DFT-HSE06 run on RuCoGaGe (110) surface (space group F-43m), 8.3 Å film (remark: doubtful: it includes the strain energy of another functional's geometry) finished: γ_surf = 1.3 J/m2